Simulation summary

## slab model of the orthorhombic Pca21 ZrO2 (011) surface (free-standing, 8 cation layers), polarization axis c, -1.5% applied biaxial strain, adsorbate-free, faces identified by their as-cleaved polarity
r²SCAN+rVV10 results
remark: not checked against measurements; the film left that phase as it relaxed, and what it became depends on the search
effective coordination number (ECN) in cation layer 7, counting from the positively polarised face: 6.6
effective coordination number (ECN) in cation layer 8, counting from the positively polarised face: 5.7